tetragonal Cr5B4 in P-4m2 | r2SCAN (remark: the magnetic order is undecided) | largest site-resolved magnetic moment: 1.69 μ_B | μ0M: 0.11 T | absolute DOS spin polarization at EF: 11 % | magnetic energy difference ΔE = E_other − EFM (lowest-energy other order): -33 meV per magnetic atom
cubic Mn22PdB6 in Fm-3m | r2SCAN | largest site-resolved magnetic moment: 3.55 μ_B | μ0M: 0.00 T | absolute DOS spin polarization at EF: 0.00 %